- Ag4TiTe2S2 (C2): HSE06 hybrid DFT ΔH_f -0.49 eV atom⁻¹
- C15 LaPt2 (Fd-3m, #227): HSE06 hybrid DFT ΔH_f -1.22 eV atom⁻¹
- MoGe2C3 (P3m1, #156): WC ΔH_f 0.53 eV atom⁻¹
- KHBr2 (C2/c, #15): DFT (PBEsol) ΔH_f -1.11 eV atom⁻¹
- HfCuSi2 (P4/nmm, #129): BLYP (remark: doubtful: it includes the strain energy of another functional's geometry) ΔH_f -0.25 eV atom⁻¹
- ordered Ca0.75Sr0.25O (Cmmm, #65): r2SCAN meta-GGA (remark: doubtful: two programs disagree under PBEsol) ΔH_f -3.16 eV atom⁻¹
- TiTaCuC (R3m, #160): r2SCAN meta-GGA ΔH_f -0.41 eV atom⁻¹
- AgInSeS (I212121): SOGGA ΔH_f -0.36 eV atom⁻¹
- In4Ga2AsP3Sb2 (P1, #1): r2SCAN meta-GGA ΔH_f -0.31 eV atom⁻¹
- In3Al2NAs4 (R3m): rSCAN (remark: doubtful: it includes the strain energy of another functional's geometry) ΔH_f -0.38 eV atom⁻¹
- AgLiIn2Se4 (I-4, #82): WC ΔH_f -0.60 eV atom⁻¹
- Ca2SeTe (P4/mmm): DFT (PBEsol) ΔH_f -1.81 eV atom⁻¹
- ZnInGaTe4 (I-4, #82): HSE06 hybrid DFT ΔH_f -0.50 eV atom⁻¹
- AuAg4In (P3m1): HSE06 hybrid DFT ΔH_f 0.01 eV atom⁻¹
- B2S2O9 (C2, #5): SCAN+rVV10 ΔH_f -1.87 eV atom⁻¹
- Nb3MoC2N2 (Pmm2, #25): r2SCAN+SOC (remark: doubtful: it includes the strain energy of another functional's geometry) ΔH_f -0.73 eV atom⁻¹